Computed values

CHBr + Br⁻ channel of DEA to gaseous CHBr2; ωB97M-V//ωB97X-D3(BJ) (remark: not checked against measurements; a ground state's spin is unsure); thermochemical threshold energy at 0 K -0.33 eV
aqueous cleavage of the Si-O bond of Si(CH3)(OH)2-OSiH3 (a cluster model of a low-k organosilicate) by water (helped by NH4⁺), microsolvated by 3 extra waters, 1 mol/L etchant, associative route; LC-ωPBE-D3(BJ)/SMD//B3LYP-D4 (remark: this method missed its lab check; the change with temperature is unreliable); log10 of the Eyring rate per bond in s⁻¹ (80 °C, 1 mol/L of etchant) -5.5
perovskite GdScO3, (001) film at -3% biaxial strain, space group P21/m, pseudocubic axes a ≤ b; PBEsol on r²SCAN+rVV10 geometries (remark: not checked against measurements); mean Born effective charge of Gd along a 4.02 e; mean Born effective charge of Gd along b 3.56 e; mean Born effective charge of Gd along c 4.06 e; mean Born effective charge of Sc along a 4.22 e; mean Born effective charge of Sc along b 3.96 e; mean Born effective charge of Sc along c 3.96 e
the gas-phase reaction Ru(tBu-amd)2(CO)2 + NH3 → Ru(NH2)(tBu-amd)(CO)2 + HtBu-amd, tBu-amd: N,N'-di-tert-butylacetamidinato; ωB97M-V//PBE0-D3(BJ) (remark: not checked against measurements; the saddle lies below the separated products; the barrier from the reactants' complex may be much higher); activation enthalpy at 298 K (one step, from separated reactants) 70.8 kJ/mol; Gibbs energy of activation at 298 K and 1 bar (one step, from separated reactants) 121 kJ/mol; Gibbs energy of activation at 500 K and 1 bar (one step, from separated reactants) 155 kJ/mol; Gibbs energy of activation at 700 K and 1 bar (one step, from separated reactants) 188 kJ/mol
non-crystalline In–Ga–Zn oxide with [In]:[Ga]:[Zn] = 2:1:1, O atom (bonded to 1 In and 2 Zn; 2.18 Å from the defect) at an O vacancy (charge +2; the missing O was bonded to 1 In, 1 Ga and 2 Zn; nearest metals Zn at 1.9 Å, In at 2.4 Å, Zn at 2.8 Å, Ga at 2.8 Å and Ga at 3.6 Å); r²SCAN (remark: not checked against measurements; a learned potential made the glass; includes a lasting rearrangement of the glass; without the cell's charged background, about 0.2 eV higher per unit of positive charge; with the core hole its sign may differ); initial-state O 1s binding-energy shift (relative to its element's mean in the defect-free film) -0.17 eV; initial-state O 1s binding-energy shift (relative to the same atom without the defect) 0.19 eV
α-cristobalite SiO2(101) with 4.9 NH2 per nm², etch step (*O)3Si(NH2) + HF(g) + NH3(g) → (*O)2SiF(NH2) + *OH + NH3(g) (HF breaking the Si-O back bond, with NH3 as the proton's relay), simulation box with 1.63 nm² in-plane area; HSE06-D3(BJ)//r²SCAN+rVV10 with a ωB97M-V cluster correction (remark: r2SCAN+rVV10 missed its lab check on barriers; the surface is metastable, as it has a lower form); activation barrier (from the adsorbed state) 1.00 eV; transition-state energy (relative to the separated reactants) -0.15 eV; reverse barrier (from an intermediate) 0.14 eV
transition state in the aqueous oxidation of the Ge-H bond of Ge(GeH3)2(SiH3)-H (a cluster model of SiGe) by HO2⁻, 3 further explicit waters, etchant at 1 mol/L, one-step oxidation; at this point: Ge-O forms, H-O forms, Ge-H breaks and O-O breaks; ωB97M-V/SMD//B3LYP-D4 (remark: probably too high, as this functional overestimates saddles with a long O-O bond); Ge-H Wiberg bond order (bond to the leaving group) 0.62; intrinsic atomic orbital charge on the central Ge -0.01 e; intrinsic atomic orbital charge on the leaving H 0.09 e; Ge-O Wiberg bond order (forming bond) 0.16
hydrogen-terminated Si(001)-2×1 surface, reaction Ge (second layer) + Si (top layer) → Ge (top layer) + Si (second layer) (direct exchange between the top two layers; the two bonded atoms swap places directly, with no adatom or vacancy to help), slab model with a 2.36 nm² lateral cell; rev-vdW-DF2//r²SCAN+rVV10 (remark: not checked against measurements; a bare dimer is flat rather than buckled in some state; a higher saddle may lie on the way); activation barrier 3.42 eV; reverse barrier 3.32 eV
Al (Fm-3m, cubic), interstitial H (H_i), alternative low-energy site, H coordinated by 6 Al, 1.99 Å from the nearest ideal Al position; r²SCAN (remark: rough, from a coarse k-mesh); relaxation volume 1.2 Å³
the reaction Al(C2H5)I2* → Al(C2H5)I* + I* on Al-terminated θ-CuAl2(001); harmonic transition-state theory on RPBE//rev-vdW-DF2; log10 of the forward rate constant in s⁻¹ (200 °C) 10.6; log10 of the forward rate constant in s⁻¹ (300 °C) 11.0; log10 of the forward rate constant in s⁻¹ (400 °C) 11.3; log10 of the backward rate constant in s⁻¹ (300 °C, per site at unit coverages) 11.6; log10 of the reaction probability per collision from the gas (300 °C) 0.0
Pt in place of one Si atom 3.0 Å below the Co/Si-terminated CoSi(100) surface; r²SCAN+rVV10 on rescaled rev-vdW-DF2 geometries (remark: the same calculation in rev-vdW-DF2 missed its lab check on pure metals; the slab may have a lower magnetic state; the clean slab may be magnetic); substitution energy (Pt taken from solid Pt, Si returned to solid Si) 2.33 eV
amorphous phase of InGaZnO4 (270 K/ps quench), Zn atom (neighbours O at 1.83, 1.88 and 1.97 Å; nearest metal Zn at 2.80 Å; 2.24 Å from the defect) at interstitial H (charge +1; as a hydroxyl; nearest metals Zn at 2.2 Å, Ga at 2.4 Å, Zn at 2.6 Å, Zn at 2.7 Å and In at 2.7 Å); LAK ΔSCF on r²SCAN geometries (remark: not checked against measurements; a learned potential made the glass; without the cell's charged background, about 0.2 eV higher per unit of positive charge); core-level Zn 2p binding-energy shift (relative to its element's mean in the defect-free film) 1.10 eV
gas-phase reaction ZnHI → Zn + HI; CCSD(T)//PBE0-D3(BJ) (remark: not checked against measurements); reaction enthalpy at 298 K 133.0 kJ/mol
bare AlN(10-10) surface, C atom (bonded to 3 H and C) of intact adsorbed EtSH, adsorbate coverage of 1.08 per nm²; HSE06 ΔSCF on r²SCAN+rVV10 geometries (remark: its lab check passed, but had no case like this; at best metastable, as a reacted form is lower); core-level C 1s binding energy (from the vacuum level of the adsorbate-free surface, calibrated to one measured line) 290.50 eV
clean cobalt (0001) surface, reaction aniline → NHPh* + H* (by N-H scission), 0.84 nm² of surface per supercell; rev-vdW-DF2//r²SCAN+rVV10 (remark: r2SCAN+rVV10 missed its lab check on barriers); activation barrier (from the adsorbed state) 0.83 eV; transition-state energy (relative to the separated reactants) -0.98 eV
α-Al2O3, Ni at the Al position (NiAl), 1E20 defects/cc, defect charge +1, free-carrier scattering off; PBEsol (partly with r²SCAN force constants) + T-matrix and Boltzmann transport (remark: the same calculation in r2SCAN missed its lab check on dopants that give free carriers; the defect's scattering is probably a little low); mean phonon-defect scattering rate from the force-constant change alone (2 THz) 0.12 ns⁻¹; mean phonon-defect scattering rate from the force-constant change alone (3 THz) 0.66 ns⁻¹; mean phonon-defect scattering rate from the force-constant change alone (4 THz) 2.1 ns⁻¹; mean phonon-defect scattering rate from the force-constant change alone (6 THz) 14 ns⁻¹; mean phonon-defect scattering rate from the force-constant change alone (8 THz) 34 ns⁻¹; mean phonon-defect scattering rate from the force-constant change alone (12 THz) 65 ns⁻¹
Mo in place of one Ir atom in the top plane of the stepped Ir(211) surface; r²SCAN+rVV10 on rescaled rev-vdW-DF2 geometries (remark: the same calculation in rev-vdW-DF2 missed its lab check on pure metals); substitution energy (Mo taken from solid Mo, Ir returned to solid Ir) -0.60 eV; segregation energy (from the like site 4.6 Å deep, negative if this site is favored) 0.53 eV
the reaction RuCl2(CO)* → RuCl(CO)* + Cl* on Al-terminated RuAl(100); rev-vdW-DF2 (remark: this method missed its lab check); activation barrier from the adsorbed reactant 0.14 eV
O_i near the a-Al2O3/a-InGaZn4O7 interface, 2.5 Å into the amorphous InGaZn4O7 from interface 2, bonded to 3 In at charge 0, bonded to 3 In at charge -2, Fermi level at the VBM of amorphous InGaZn4O7, against O2 molecules; r²SCAN (remark: one site in one model; not checked against measurements); formation energy (charge -1) 1.75 eV
an isolated pair of neutral Pd and I atoms, lowest electronic state found, relative to the separate atoms; scalar-relativistic r²SCAN (remark: not checked against measurements); interaction energy (0.8 Å apart) 677.2 eV; interaction energy (0.9 Å apart) 429.4 eV; interaction energy (1 Å apart) 274.8 eV; interaction energy (1.1 Å apart) 174.5 eV; interaction energy (1.2 Å apart) 110.7 eV; interaction energy (1.3 Å apart) 70.38 eV
gas-phase dissociation GeH(NMe2)⁺ → Ge(NMe2)⁺ + H; ωB97M-V//ωB97X-D3(BJ) (remark: not checked against measurements); dissociation energy at 0 K 1.01 eV
w-Al0.75Sc0.25N:Y with Y at 16.7% of cation sites, (0001) film biaxially strained by -2%, one Al28Sc12Y8N48 SQS, P reversal in 48 f.u., lowest path found, path unconstrained; HSE06 on r²SCAN+rVV10 geometries; theoretical band gap (at the transition state) 3.97 eV
ion-pair production in the gas phase (e + InH2(OH) → InH(OH)⁺ + H⁻ + e); B2GP-PLYP-D3(BJ)//ωB97X-D3(BJ) (remark: not checked against measurements); thermochemical threshold energy at 0 K 9.43 eV
surface reaction BOC(CH3)(CHC(CH3)(O))(ads) → acac(ads) + B(ads) on Rh(111), acac: acetylacetonate; harmonic transition-state theory on rev-vdW-DF2 (remark: this method missed its lab check on barriers; a much lower path may exist); log10 of the forward rate constant in s⁻¹ (200 °C) -3.5; log10 of the forward rate constant in s⁻¹ (300 °C) -0.6; log10 of the forward rate constant in s⁻¹ (400 °C) 1.4; log10 of the backward rate constant in s⁻¹ (300 °C, per site at unit coverages) 8.1